Calculated properties

With r²SCAN, for the best-conducting or the mean polarisation, we obtain for tetragonal Ta$_2$CrB$_2$ in P4/mbm, no. 127 (remark: above a zero of ε1 at 0.33 eV that is too damped to count) an energy of the lowest plasmon for the best-conducting or the mean polarisation of 23.59 eV.